Y$_{4}$Po$_{3}$Te (space group Pm$\bar{3}$m) / PET-MAD-S 1.6 (machine-learned potential) / formation energy -1.19 eV/atom